hexagonal MnNbGaC [P-6m2] by HSEsol → magnetic moment 0.8 μB per atom
hexagonal Mn2Co3Ge [P6_3/mmc] by DFT (r2SCAN) → magnetic moment 2.1 μB per atom
orthorhombic FePtPd3Ni3 [Pmm2] by DFT (LDA) → magnetic moment 0.8 μB per atom
rhombohedral RuPt2AgCu4 [R-3m] by GAM → magnetic moment 0.3 μB per atom